{"formula": "ordered ScGa₀.₅Al₀.₅O₃", "sg": "P6̄m2", "case": "(112̄0) biaxial strain, ε_∥ = -3.6%, ε_⊥ = 0", "xc": "GGA-PBEsol", "mean distance to the closest neighbouring atom [Å]": 1.884, "minimum first-shell distance around O [Å]": 1.798, "first-shell O bond distance (max.) [Å]": 2.089}
{"formula": "YTe", "sg": "F4̄3m", "xc": "r²SCAN", "electronic density of states near the Fermi level (within about 0.2 eV) [states/eV per atom]": 0.610, "average v_F [10⁵ m/s]": 5.047, "relative total energy (P6̄m2 phase taken as zero) [meV atom⁻¹]": 396.2}
{"formula": "CuNb", "sg": "R3̄m", "xc": "PET-OMat-S (machine-learned potential)", "remark": "without LO-TO splitting", "highest Γ-point phonon frequency [cm^-1]": 221}
{"formula": "Ga₂InAs₃", "sg": "P3m1", "case": "(101̄0)-plane biaxial strain: +0.8%", "xc": "PET-MAD-S 1.6+D3(BJ) (machine-learned potential)", "strain energy [meV atom⁻¹]": 1.260, "mean in-plane stress σ_∥ (positive = tensile) [GPa]": 0.999}